Computed values

compound; space group; functional; result
Fr2CsH3; P-3m1; HSE; calculated band-gap energy 3.32 eV
GaAsHBr; P3m1; r²SCAN with independent particles and HSE06's gap; "spread of the absorption onset energy E_onset between polarisations 2.04 eV; IPA optical dielectric constant 5.57; theoretical maximum solar cell efficiency for a film 500 nm thick 22.6 %; absorption coefficient at 589 nm 3.53 per μm"
CuNOF4; Cc; HSEsol; net spin moment 0.00 Bohr magnetons per atom
In5Ga2; Ibam; r²SCAN; "second-highest principal plasma energy divided by the highest 0.91; solar absorptance αs (flat surface) 10 %; visible light transmission (VLT) at 10 nm film thickness 13 %; plasmonic figure of merit −ε′/ε″ at 633 nm 2.46; reflectivity R(λ = 633 nm) 90 %; absolute reflectance anisotropy between polarizations at 633 nm 1 points"
PbTh2O2(112) surface; I4/mmm; r²SCAN; surface energy γ 1.05 J/m^2
BONH2; P-1; HSE06+D3; calculated band-gap energy 6.11 eV
nickelskutterudite (NiAs3); Im-3; r²SCAN; "shear modulus G 57 GPa; Young modulus 145 GPa"
CrB-type YCo; -; r²SCAN; formation energy from the elements -0.10 eV atom⁻¹